Computed values

[MVS] monoclinic La₃Bi₆SbAs₂ (space group C2/m), -0.5% biaxial strain parallel to (010): electronic DOS in a window of about ±0.4 eV centered on the Fermi energy = 0.534 states/eV per atom
[r2SCAN+rVV10] orthorhombic NiGe (space group Pnma): electronic DOS in a window of about ±0.4 eV centered on the Fermi energy = 0.302 states/eV per atom
[r²SCAN] Cu2VTeS3 (space group Cm): electronic DOS in a window of about ±0.4 eV centered on the Fermi energy = 0.452 states/eV per atom
[LDA] orthorhombic Sc₂Mn₃RuSi₄ (space group C222): electronic DOS in a window of about ±0.4 eV centered on the Fermi energy = 0.732 states/eV per atom, spin polarisation in the vicinity of the Fermi level = -3.53 %, maximum local spin moment = 2.246 μB
[HSE06] Ta3Nb2Bi (space group Cmmm): electronic DOS in a window of about ±0.4 eV centered on the Fermi energy = 0.514 states/eV per atom, highest phonon frequency at q = 0 for the cell used in the calculation = 234.5 cm-1, alloy formation enthalpy from the Cmmm parent compounds Nb₅Bi and Ta₅Bi = 6.385 meV atom⁻¹
[HSE06] tetragonal Ti₄NiZn (space group P4/mmm): electronic DOS in a window of about ±0.4 eV centered on the Fermi energy = 0.532 states/eV per atom
[PBEsol] Cd3FeCu2O6 (space group C2/m): electronic DOS in a window of about ±0.4 eV centered on the Fermi energy = 0.241 states/eV per atom, spin polarisation in the vicinity of the Fermi level = -42.29 %, maximum local spin moment = 2.595 μB
[HSEsol] V8TeSe3 (space group I4mm): electronic DOS in a window of about ±0.4 eV centered on the Fermi energy = 0.577 states/eV per atom
[r2SCAN+rVV10] orthorhombic Ca₂Co₄B₄ON (space group Cmmm): electronic DOS in a window of about ±0.4 eV centered on the Fermi energy = 0.502 states/eV per atom
[PBEsol] monoclinic HfTaPt₁₀ (space group C2/m), -1% biaxial strain parallel to (001): electronic DOS in a window of about ±0.4 eV centered on the Fermi energy = 0.734 states/eV per atom, ⟨σ∥⟩ (tension positive) = -3.331 GPa
[rev-vdW-DF2] TiNbGe2As2 (space group P4mm): electronic DOS in a window of about ±0.4 eV centered on the Fermi energy = 0.321 states/eV per atom
[HSE12] monoclinic La₂NiIr (space group Cm): electronic DOS in a window of about ±0.4 eV centered on the Fermi energy = 0.684 states/eV per atom, highest phonon frequency at q = 0 for the cell used in the calculation = 265.9 cm-1, alloy formation enthalpy from the R-3m parent compounds LaIr and LaNi = -27.96 meV atom⁻¹